DFT results

Q: What does HSE06 give for orthorhombic YMgGaS4 [Imma]?
A: The electronic permittivity is 5.61, the refractive index is 2.37, the birefringence is 0.017, the reflectance below the gap is 0.165 and the electronic polarisability is 21.9 Å³ per formula unit.

Q: What does HSE06 give for trigonal RhGeSbO6 [P-31c]?
A: The electronic permittivity is 5.06, the refractive index is 2.25, the birefringence is 0.071, the reflectance below the gap is 0.148 and the electronic polarisability is 12.9 Å³ per formula unit.